At the hybrid DFT (HSE06) level, Al₄Mn₅CdAs₄Se₆ (space group #160) shows a calculated band gap of 0.92 eV. According to hybrid DFT (HSE06), SnAl₂HgP₄ (space group #82) has a calculated band gap of 1.88 eV. At the hybrid DFT (HSE06) level, Ba₂LiC₃F (space group #127) shows a calculated band gap of 1.67 eV. Experiment gives B2O3 (P3121) a band gap of 9.0 eV (α, hexagonal). At the hybrid DFT (HSE06) level, α-B₂O₃ (space group #152) shows a calculated band gap of 8.47 eV. At the DFT (r2SCAN) level, TlBi (space group P21/m) shows a calculated band gap of 0.00 eV. At the r2SCAN+rVV10 level, MoTe₃O₉ (space group #148) shows a calculated band gap of 2.72 eV. According to hybrid DFT (HSE06), In4Se3S (space group P63mc) has a calculated band gap of 1.28 eV. According to hybrid DFT (HSE06), Pt₅SeS₄ (space group #84) has a calculated band gap of 1.65 eV. According to hybrid DFT (HSE06), Tl3Ge3S2 (space group P-3m1) has a calculated band gap of 0.42 eV. At the DFT (r2SCAN) level, Al5As2 (space group P-4m2) shows a calculated band gap of 0.00 eV. According to hybrid DFT (HSE06), Re₂CrCaNa₂B₉P₁₅ (space group #8) has a calculated band gap of 0.91 eV. At the hybrid DFT (HSE06) level, SnCrTlS₄ (space group #6) shows a calculated band gap of 1.23 eV. According to hybrid DFT (HSE06), Al₄GaP₅ (space group #160) has a calculated band gap of 2.20 eV. According to r2SCAN+rVV10, Be₄PoTe₃ (space group #160) has a calculated band gap of 1.98 eV. At the r2SCAN+rVV10 level, LuAgS2 (space group I41md) shows a calculated band gap of 1.30 eV. In the lab, Rh5Y (P6/mmm) shows a band gap of 0 eV (a metal, no gap). At the DFT (r2SCAN) level, Rh₅Y (space group #191) shows a calculated band gap of 0.00 eV.